First-principles data

RhF3 (Fd-3m, #227), neutral V_F, 32-atom simulation cell | r2SCAN (remark: doubtful) | theoretical energy gap between occupied and unoccupied states: 0.193 eV
L12 Pd3Sn, Ga_Sn, site fraction 1/8 | HSE06 | theoretical energy gap between occupied and unoccupied states: 0.000 eV
ordered Si0.5Ge0.5 (R3m, #160), neutral V_Si (site 8 of 8), 48-atom simulation cell | PBEsol | theoretical energy gap between occupied and unoccupied states: 0.000 eV
ordered InTe0.5Se0.5 (P-6m2, #187), As_Te, doped with 25% arsenic | rev-vdW-DF2 | theoretical energy gap between occupied and unoccupied states: 0.000 eV